Simulation summary

Within a learned potential, on a structure that the potential relaxed and DFT didn't, ScPt5Al (space group P4/mmm) is found to have a mean atomic volume of the structure optimised with a machine-learned potential and not with DFT of 15.67 Å^3/atom, a MLIP formation energy (MLIP-relaxed structure, no DFT relaxation) of -0.871 eV atom⁻¹ and a MLIP energy above competing phases (MLIP-relaxed structure, no DFT relaxation) of 115 meV/atom.
Within a learned potential, on a structure that the potential relaxed and DFT didn't, Pd2Se (space group I4/mmm) is found to have a mean atomic volume of the structure optimised with a machine-learned potential and not with DFT of 19.12 Å^3/atom, a MLIP formation energy (MLIP-relaxed structure, no DFT relaxation) of 0.046 eV atom⁻¹ and a MLIP energy above competing phases (MLIP-relaxed structure, no DFT relaxation) of 343 meV/atom.